DFT results

## CrPt6Cu [Fm-3m]
PBEsol results
remark: doubtful
density of states within about 0.2 eV of the Fermi energy: 1.134 states/eV per atom

## PrTiGe [P4/nmm, tetragonal], +1.6% equibiaxial strain in (100)
r2SCAN results
remark: doubtful
density of states within about 0.2 eV of the Fermi energy: 1.129 states/eV per atom
spin polarization near the Fermi level: 22.97 %